crystal & symmetry & method & remark & excess enthalpy over a mechanical mixture of P4/mmm Ti3MoCu2 and P4/mmm Ti3TaCu2 [meV/atom] \\
\hline
Cu4MoTaTi6 & I4/mmm, No. 139 & r2SCAN & doubtful: the cell and its end members may not have kept one structure & 30.83 \\